DFT results

crystal & symmetry & system & theory & ionization potential [eV] \\
\hline
Mg3Se2S & Cmc21 & (010) surface, 10.8 Å film & HSE06@PBE & 6.89 \\